First-principles data

PBEsol on HSE06 geometries gives the C_O–W_Hf pair in monoclinic HfO2 in P21/c, #14 (charge -2, spin 1, on the O site with 4 Hf at a mean 2.20 Å, about C1 symmetry, nucleus: Hf with 6 O at 2.06 to 2.28 Å and 1 C at 2.17 Å, 3.24 Å from the atom with the most spin) (remark: hardly checked against measurements for such a metal; the isotropic part lacks core polarization) an isotropic component of the ¹⁷⁷Hf hyperfine tensor of 17.6 MHz and a dipolar ¹⁷⁷Hf hyperfine coupling constant T (A∥ = a_iso + 2T) of 0.68 MHz.